First-principles data

Calculations on Ca5CdSn3 in R-3m with DFT (PBEsol) yield a heat of formation of -0.59 eV atom⁻¹.